First-principles data

Compound & Space group & System & Method & Remark & Result \\
\hline
Fe₃Pt₄Ni₅ & No. 47 & Zn_Pt defect (site 1 of 2), 25% Zn doping & WC & - & density of electronic states g(E) within roughly 0.4 eV on either side of the Fermi level 0.927 states/eV per atom; spin polarisation in the vicinity of the Fermi level -53.59 %; net spin magnetization integrated over the cell 12.95 μ_B; maximum site-projected spin moment 2.990 μ_B \\
TaWMoN3 & P3m1 & neutral Mo vacancy, 24-atom cell & DFT (PBEsol) & - & density of electronic states g(E) within roughly 0.4 eV on either side of the Fermi level 0.277 states/eV per atom \\
ordered In₃Te₃.₅Se₀.₅ & No. 160 & dopants far apart & DFT-LDA & doubtful & density of electronic states g(E) within roughly 0.4 eV on either side of the Fermi level 0.264 states/eV per atom \\
nickel monoboride & No. 63 & Cu_Ni defect, 12.5% Cu doping & DFT (PBE) & - & density of electronic states g(E) within roughly 0.4 eV on either side of the Fermi level 0.361 states/eV per atom \\
Ni₄AuCuSn₂ & No. 166 & Fe_Ni defect (next to 1 Au, 3 Cu, 6 Ni and 4 Sn), 25% Fe doping & AM05 & - & density of electronic states g(E) within roughly 0.4 eV on either side of the Fermi level 0.760 states/eV per atom; spin polarisation in the vicinity of the Fermi level -36.09 %; net spin magnetization integrated over the cell 2.267 μ_B; maximum site-projected spin moment 2.179 μ_B \\
ordered Hf₀.₅Zr₀.₅TiMoN₃ & No. 6 & - & r2SCAN meta-GGA & - & density of electronic states g(E) within roughly 0.4 eV on either side of the Fermi level 0.300 states/eV per atom; ΔE_mix vs. Pm ZrTiMoN₃ and Pm HfTiMoN₃ 1.112 meV atom⁻¹ \\
BeTiB & No. 187 & neutral Ti_Be defect, simulation box of 24 atoms & DFT (PBEsol) & - & density of electronic states g(E) within roughly 0.4 eV on either side of the Fermi level 0.353 states/eV per atom \\
LiCdPtSn & F-43m & neutral Pt vacancy, 32-atom cell & DFT (PBEsol) & - & density of electronic states g(E) within roughly 0.4 eV on either side of the Fermi level 0.258 states/eV per atom \\
Co3NiFe8 & Pm-3m & neutral Ni-on-Co antisite, 24-atom cell & RPBE & - & density of electronic states g(E) within roughly 0.4 eV on either side of the Fermi level 0.870 states/eV per atom; spin polarisation in the vicinity of the Fermi level -60.77 %; net spin magnetization integrated over the cell 53.41 μ_B; maximum site-projected spin moment 2.738 μ_B \\
nickel trialuminide & No. 65 & Pd_Ni defect, 12.5% Pd doping & DFT (PBE) & - & density of electronic states g(E) within roughly 0.4 eV on either side of the Fermi level 0.428 states/eV per atom \\
ordered In₂.₅Al₀.₅NSb₂ & No. 6 & neutral Vac_N defect (site 1 of 2), simulation box of 24 atoms & DFT (PBE) & - & density of electronic states g(E) within roughly 0.4 eV on either side of the Fermi level 0.284 states/eV per atom \\
TiPdGe & No. 157 & neutral Pd_Ge defect (next to 6 Pd and 3 Ti), simulation box of 27 atoms & DFT (PBEsol) & - & density of electronic states g(E) within roughly 0.4 eV on either side of the Fermi level 0.686 states/eV per atom \\
MnNiTiO₄ & No. 74 & - & DFT (PBEsol) & not the ground state & density of electronic states g(E) within roughly 0.4 eV on either side of the Fermi level 0.438 states/eV per atom; spin polarisation in the vicinity of the Fermi level -5.29 %; maximum site-projected spin moment 4.184 μ_B; ΔE_mix vs. Fd3̄m Ni₂TiO₄ and Fd3̄m Mn₂TiO₄ -3.37 meV atom⁻¹ \\
NbWMo₂S₈ & No. 25 & Se_S defect (site 4 of 4), 1/16 substitution & GFN1-xTB (tight binding) & - & density of electronic states g(E) within roughly 0.4 eV on either side of the Fermi level 0.287 states/eV per atom \\
moncheite (platinum ditelluride) & - & - & DFT (PBE) & doubtful & density of electronic states g(E) within roughly 0.4 eV on either side of the Fermi level 0.374 states/eV per atom \\
WNb₃ & No. 47 & Ta_Nb defect (site 1 of 3), biaxial ε_∥ = -0.8% in (100) ({110} in cubic indices), 16.7% Ta & DFT (PBE) & - & density of electronic states g(E) within roughly 0.4 eV on either side of the Fermi level 1.022 states/eV per atom \\
HfNbN2 & P3m1 & - & DFT (PBE) & - & density of electronic states g(E) within roughly 0.4 eV on either side of the Fermi level 0.349 states/eV per atom \\
In₂S₂Se & No. 9 & Br_S defect (site 2 of 2), 12.5% Br doping & PBE+D3 & doubtful & density of electronic states g(E) within roughly 0.4 eV on either side of the Fermi level 0.179 states/eV per atom \\
Zr₂TiN₃ & No. 10 & Nb_Zr defect (site 2 of 3), 25% Nb doping & WC & - & density of electronic states g(E) within roughly 0.4 eV on either side of the Fermi level 0.406 states/eV per atom \\
rutile ruthenium dioxide & - & neutral Oᵢ defect, simulation box of 24 atoms & DFT-LDA & - & density of electronic states g(E) within roughly 0.4 eV on either side of the Fermi level 0.626 states/eV per atom \\
HfZrTiN3 & C2 & S substituting for N (site 3 of 3), 1 in 15 & r2SCAN meta-GGA & - & density of electronic states g(E) within roughly 0.4 eV on either side of the Fermi level 0.387 states/eV per atom \\
TiSb2 & I4/mcm & neutral Sb-on-Ti antisite, 24-atom cell & DFT (PBEsol) & - & density of electronic states g(E) within roughly 0.4 eV on either side of the Fermi level 0.464 states/eV per atom \\
NiGaS2Cl2 & - & sheet & DFT (PBEsol) & - & density of electronic states g(E) within roughly 0.4 eV on either side of the Fermi level 0.393 states/eV per atom; spin polarisation in the vicinity of the Fermi level 5.41 %; maximum site-projected spin moment 0.052 μ_B \\
MoPt2-type WPt₂ & - & - & r2SCAN+SOC & - & density of electronic states g(E) within roughly 0.4 eV on either side of the Fermi level 0.495 states/eV per atom \\
Nb₂CN & No. 187 & Cl_C defect, 1/12 substitution & DFT (PBE) & - & density of electronic states g(E) within roughly 0.4 eV on either side of the Fermi level 0.454 states/eV per atom \\
Pt₆Ge₂Si & No. 174 & - & WC & - & density of electronic states g(E) within roughly 0.4 eV on either side of the Fermi level 0.211 states/eV per atom \\
CrZn₃As₂Cl₂ & No. 35 & neutral Vac_As defect, simulation box of 32 atoms & DFT (PBEsol) & - & density of electronic states g(E) within roughly 0.4 eV on either side of the Fermi level 0.217 states/eV per atom; spin polarisation in the vicinity of the Fermi level 80.09 %; net spin magnetization integrated over the cell 15 μ_B; maximum site-projected spin moment 3.383 μ_B \\
ordered Hf₀.₂₅Ti₀.₇₅N & No. 65 & - & RPBE & - & density of electronic states g(E) within roughly 0.4 eV on either side of the Fermi level 0.416 states/eV per atom \\
HfTaSi & Pnma & - & DFT (PBEsol) & - & density of electronic states g(E) within roughly 0.4 eV on either side of the Fermi level 0.504 states/eV per atom \\
HfTa₃O₈ & No. 12 & - & DFT (PBE) & - & density of electronic states g(E) within roughly 0.4 eV on either side of the Fermi level 0.442 states/eV per atom \\
TiNiSi₄ & No. 166 & neutral Ni_Si defect (10-fold site), simulation box of 24 atoms & DFT (PBE) & - & density of electronic states g(E) within roughly 0.4 eV on either side of the Fermi level 0.382 states/eV per atom \\
Co₃RuSi₄ & No. 146 & - & DFT (PBEsol) & doubtful & density of electronic states g(E) within roughly 0.4 eV on either side of the Fermi level 0.514 states/eV per atom; spin polarisation in the vicinity of the Fermi level -23.18 % \\